First-principles data

r2SCAN+U predicts that Cs4 F10 Ni3 (#64) has an RMS atomic displacement (F, a axis, 298 K) of 0.126 Å, a b-axis RMS displacement of F at 298 K of 0.125 Å and a root-mean-square displacement of fluorine along the c axis at 298 K of 0.134 Å.

r2SCAN gives MgAs2O4 (P42/mbc) a root-mean-square displacement of magnesium along the c axis at 298 K of 0.067 Å, a r.m.s. amplitude of thermal vibration of Mg transverse to the c-axis at T = 298 K of 0.092 Å, a root-mean-square displacement of arsenic along the c axis at 298 K of 0.080 Å, a r.m.s. amplitude of thermal vibration of As transverse to the c-axis at T = 298 K of 0.088 Å, a root-mean-square displacement of oxygen along the c axis at 298 K of 0.078 Å and a r.m.s. amplitude of thermal vibration of O transverse to the c-axis at T = 298 K of 0.108 Å.

r2SCAN+U+rVV10 gives NH4V(NH3)O(PO4) (P21) an RMS atomic displacement (H, a axis, 298 K) of 0.182 Å, a b-axis RMS displacement of H at 298 K of 0.186 Å and a root-mean-square displacement of hydrogen along the c axis at 298 K of 0.191 Å.

r2SCAN gives B4 Ba1 O12 Sb2 (#15) an RMS atomic displacement (B, a axis, 298 K) of 0.072 Å, a b-axis RMS displacement of B at 298 K of 0.071 Å, a root-mean-square displacement of boron along the c axis at 298 K of 0.092 Å, an RMS atomic displacement (O, a axis, 298 K) of 0.080 Å, a b-axis RMS displacement of O at 298 K of 0.080 Å and a root-mean-square displacement of oxygen along the c axis at 298 K of 0.115 Å.

r2SCAN+U predicts that chromium orthoniobate (#109) has a root-mean-square displacement of chromium along the c axis at 298 K of 0.053 Å, a r.m.s. amplitude of thermal vibration of Cr transverse to the c-axis at T = 298 K of 0.060 Å, a root-mean-square displacement of niobium along the c axis at 298 K of 0.056 Å, a r.m.s. amplitude of thermal vibration of Nb transverse to the c-axis at T = 298 K of 0.073 Å, a root-mean-square displacement of oxygen along the c axis at 298 K of 0.067 Å and a r.m.s. amplitude of thermal vibration of O transverse to the c-axis at T = 298 K of 0.074 Å.

r2SCAN+U gives Ba2 La1 Mo1 O6 (#14) an RMS atomic displacement (Ba, a axis, 298 K) of 0.100 Å, a b-axis RMS displacement of Ba at 298 K of 0.105 Å, a root-mean-square displacement of barium along the c axis at 298 K of 0.099 Å, an RMS atomic displacement (La, a axis, 298 K) of 0.074 Å, a b-axis RMS displacement of La at 298 K of 0.072 Å and a root-mean-square displacement of lanthanum along the c axis at 298 K of 0.076 Å.

r2SCAN+rVV10 gives Ba2 Ge2 Se5 (#62) an RMS atomic displacement (Ba, a axis, 298 K) of 0.119 Å, a b-axis RMS displacement of Ba at 298 K of 0.108 Å, a root-mean-square displacement of barium along the c axis at 298 K of 0.124 Å, an RMS atomic displacement (Ge, a axis, 298 K) of 0.113 Å, a b-axis RMS displacement of Ge at 298 K of 0.132 Å and a root-mean-square displacement of germanium along the c axis at 298 K of 0.117 Å.

r2SCAN+rVV10 predicts that K2 Mn1 Te2 (#72) has an RMS atomic displacement (Te, a axis, 298 K) of 0.161 Å, a b-axis RMS displacement of Te at 298 K of 0.150 Å and a root-mean-square displacement of tellurium along the c axis at 298 K of 0.132 Å.

r2SCAN gives Fe1 Pd1 Sb2 Zr2 (#122) a root-mean-square displacement of antimony along the c axis at 298 K of 0.065 Å and a r.m.s. amplitude of thermal vibration of Sb transverse to the c-axis at T = 298 K of 0.066 Å.

r2SCAN gives Al5O6(BO3) (Cmc21) an RMS atomic displacement (O, a axis, 298 K) of 0.067 Å, a b-axis RMS displacement of O at 298 K of 0.078 Å and a root-mean-square displacement of oxygen along the c axis at 298 K of 0.076 Å.

r2SCAN+rVV10 predicts that Ca1 Sc2 Te4 (#10) has an RMS atomic displacement (Ca, a axis, 298 K) of 0.118 Å, a b-axis RMS displacement of Ca at 298 K of 0.105 Å, a root-mean-square displacement of calcium along the c axis at 298 K of 0.103 Å, an RMS atomic displacement (Sc, a axis, 298 K) of 0.101 Å, a b-axis RMS displacement of Sc at 298 K of 0.099 Å and a root-mean-square displacement of scandium along the c axis at 298 K of 0.109 Å.

r2SCAN predicts that Ba1 Cu1 S3 Y1 (#63) has an RMS atomic displacement (Cu, a axis, 298 K) of 0.125 Å, a b-axis RMS displacement of Cu at 298 K of 0.114 Å, a root-mean-square displacement of copper along the c axis at 298 K of 0.105 Å, an RMS atomic displacement (S, a axis, 298 K) of 0.087 Å, a b-axis RMS displacement of S at 298 K of 0.093 Å and a root-mean-square displacement of sulfur along the c axis at 298 K of 0.093 Å.

r2SCAN predicts that bytízite (Cu₃SbSe₃) has an RMS atomic displacement (Se, a axis, 298 K) of 0.114 Å, a b-axis RMS displacement of Se at 298 K of 0.114 Å and a root-mean-square displacement of selenium along the c axis at 298 K of 0.115 Å.

r2SCAN+U+rVV10 predicts that Ca1 Cl8 Mn3 (#166) has a root-mean-square displacement of calcium along the c axis at 298 K of 0.214 Å, a r.m.s. amplitude of thermal vibration of Ca transverse to the c-axis at T = 298 K of 0.111 Å, a root-mean-square displacement of manganese along the c axis at 298 K of 0.166 Å, a r.m.s. amplitude of thermal vibration of Mn transverse to the c-axis at T = 298 K of 0.116 Å, a root-mean-square displacement of chlorine along the c axis at 298 K of 0.140 Å and a r.m.s. amplitude of thermal vibration of Cl transverse to the c-axis at T = 298 K of 0.131 Å.

r2SCAN+rVV10 gives anticotunnite dirubidium sulfide an RMS atomic displacement (Rb, a axis, 298 K) of 0.180 Å, a b-axis RMS displacement of Rb at 298 K of 0.175 Å, a root-mean-square displacement of rubidium along the c axis at 298 K of 0.167 Å, an RMS atomic displacement (S, a axis, 298 K) of 0.168 Å, a b-axis RMS displacement of S at 298 K of 0.158 Å and a root-mean-square displacement of sulfur along the c axis at 298 K of 0.155 Å.

r2SCAN predicts that distrontium stannate (#55) has an RMS atomic displacement (Sr, a axis, 298 K) of 0.072 Å, a b-axis RMS displacement of Sr at 298 K of 0.085 Å, a root-mean-square displacement of strontium along the c axis at 298 K of 0.070 Å, an RMS atomic displacement (Sn, a axis, 298 K) of 0.067 Å, a b-axis RMS displacement of Sn at 298 K of 0.060 Å and a root-mean-square displacement of tin along the c axis at 298 K of 0.061 Å.

r2SCAN predicts that O6 Rh1 Ru1 Sr1 (#149) has a root-mean-square displacement of oxygen along the c axis at 298 K of 0.105 Å and a r.m.s. amplitude of thermal vibration of O transverse to the c-axis at T = 298 K of 0.093 Å.

r2SCAN+U gives BaFe2O4 (Cmc21) an RMS atomic displacement (Ba, a axis, 298 K) of 0.089 Å, a b-axis RMS displacement of Ba at 298 K of 0.094 Å, a root-mean-square displacement of barium along the c axis at 298 K of 0.103 Å, an RMS atomic displacement (Fe, a axis, 298 K) of 0.087 Å, a b-axis RMS displacement of Fe at 298 K of 0.079 Å and a root-mean-square displacement of iron along the c axis at 298 K of 0.083 Å.

r2SCAN predicts that aragonite-type europous carbonate has an RMS atomic displacement (O, a axis, 298 K) of 0.124 Å, a b-axis RMS displacement of O at 298 K of 0.097 Å and a root-mean-square displacement of oxygen along the c axis at 298 K of 0.102 Å.

r2SCAN predicts that 6H-perovskite Ba₃YRu₂O₉ has a root-mean-square displacement of oxygen along the c axis at 298 K of 0.095 Å and a r.m.s. amplitude of thermal vibration of O transverse to the c-axis at T = 298 K of 0.098 Å.

r2SCAN gives B6 Nb5 (#65) an RMS atomic displacement (Nb, a axis, 298 K) of 0.043 Å, a b-axis RMS displacement of Nb at 298 K of 0.044 Å, a root-mean-square displacement of niobium along the c axis at 298 K of 0.046 Å, an RMS atomic displacement (B, a axis, 298 K) of 0.059 Å, a b-axis RMS displacement of B at 298 K of 0.062 Å and a root-mean-square displacement of boron along the c axis at 298 K of 0.061 Å.

r2SCAN+rVV10 predicts that mercury amide chloride (#51) has an RMS atomic displacement (Hg, a axis, 298 K) of 0.127 Å, a b-axis RMS displacement of Hg at 298 K of 0.155 Å, a root-mean-square displacement of mercury along the c axis at 298 K of 0.153 Å, an RMS atomic displacement (N, a axis, 298 K) of 0.146 Å, a b-axis RMS displacement of N at 298 K of 0.151 Å and a root-mean-square displacement of nitrogen along the c axis at 298 K of 0.143 Å.

r2SCAN predicts that Eu2 H4 Pd1 (#62) has an RMS atomic displacement (H, a axis, 298 K) of 0.201 Å, a b-axis RMS displacement of H at 298 K of 0.191 Å and a root-mean-square displacement of hydrogen along the c axis at 298 K of 0.198 Å.

r2SCAN gives Nd3CuGeS7 (P63) a root-mean-square displacement of neodymium along the c axis at 298 K of 0.089 Å, a r.m.s. amplitude of thermal vibration of Nd transverse to the c-axis at T = 298 K of 0.082 Å, a root-mean-square displacement of copper along the c axis at 298 K of 0.135 Å, a r.m.s. amplitude of thermal vibration of Cu transverse to the c-axis at T = 298 K of 0.091 Å, a root-mean-square displacement of germanium along the c axis at 298 K of 0.075 Å and a r.m.s. amplitude of thermal vibration of Ge transverse to the c-axis at T = 298 K of 0.086 Å.

r2SCAN+U gives Co1 Cr1 La2 O6 (#14) an RMS atomic displacement (Cr, a axis, 298 K) of 0.053 Å, a b-axis RMS displacement of Cr at 298 K of 0.053 Å, a root-mean-square displacement of chromium along the c axis at 298 K of 0.054 Å, an RMS atomic displacement (O, a axis, 298 K) of 0.077 Å, a b-axis RMS displacement of O at 298 K of 0.082 Å and a root-mean-square displacement of oxygen along the c axis at 298 K of 0.077 Å.

r2SCAN+rVV10 predicts that Ag1 In1 Mn2 Se4 (#121) has a root-mean-square displacement of silver along the c axis at 298 K of 0.192 Å, a r.m.s. amplitude of thermal vibration of Ag transverse to the c-axis at T = 298 K of 0.187 Å, a root-mean-square displacement of manganese along the c axis at 298 K of 0.140 Å, a r.m.s. amplitude of thermal vibration of Mn transverse to the c-axis at T = 298 K of 0.140 Å, a root-mean-square displacement of indium along the c axis at 298 K of 0.127 Å and a r.m.s. amplitude of thermal vibration of In transverse to the c-axis at T = 298 K of 0.134 Å.

r2SCAN predicts that Mg1 O6 Pt1 Te1 (#163) has a root-mean-square displacement of oxygen along the c axis at 298 K of 0.077 Å and a r.m.s. amplitude of thermal vibration of O transverse to the c-axis at T = 298 K of 0.070 Å.

r2SCAN predicts that orthorhombic perovskite neodymium gallium oxide has an RMS atomic displacement (O, a axis, 298 K) of 0.077 Å, a b-axis RMS displacement of O at 298 K of 0.075 Å and a root-mean-square displacement of oxygen along the c axis at 298 K of 0.074 Å.

r2SCAN predicts that Ba1 O5 Pd1 Y2 (#127) has a root-mean-square displacement of barium along the c axis at 298 K of 0.090 Å, a r.m.s. amplitude of thermal vibration of Ba transverse to the c-axis at T = 298 K of 0.079 Å, a root-mean-square displacement of yttrium along the c axis at 298 K of 0.067 Å, a r.m.s. amplitude of thermal vibration of Y transverse to the c-axis at T = 298 K of 0.066 Å, a root-mean-square displacement of palladium along the c axis at 298 K of 0.051 Å and a r.m.s. amplitude of thermal vibration of Pd transverse to the c-axis at T = 298 K of 0.062 Å.

r2SCAN+U gives Ag2MgMnO4 (P2/m) an RMS atomic displacement (Ag, a axis, 298 K) of 0.097 Å, a b-axis RMS displacement of Ag at 298 K of 0.095 Å, a root-mean-square displacement of silver along the c axis at 298 K of 0.073 Å, an RMS atomic displacement (Mg, a axis, 298 K) of 0.068 Å, a b-axis RMS displacement of Mg at 298 K of 0.068 Å and a root-mean-square displacement of magnesium along the c axis at 298 K of 0.085 Å.

r2SCAN gives Ba7Rh(BO3)6 (R-3) a root-mean-square displacement of barium along the c axis at 298 K of 0.098 Å, a r.m.s. amplitude of thermal vibration of Ba transverse to the c-axis at T = 298 K of 0.101 Å, a root-mean-square displacement of rhodium along the c axis at 298 K of 0.063 Å, a r.m.s. amplitude of thermal vibration of Rh transverse to the c-axis at T = 298 K of 0.074 Å, a root-mean-square displacement of boron along the c axis at 298 K of 0.085 Å and a r.m.s. amplitude of thermal vibration of B transverse to the c-axis at T = 298 K of 0.091 Å.

r2SCAN predicts that Y2ZnTiO6 (R3) has a root-mean-square displacement of oxygen along the c axis at 298 K of 0.088 Å and a r.m.s. amplitude of thermal vibration of O transverse to the c-axis at T = 298 K of 0.079 Å.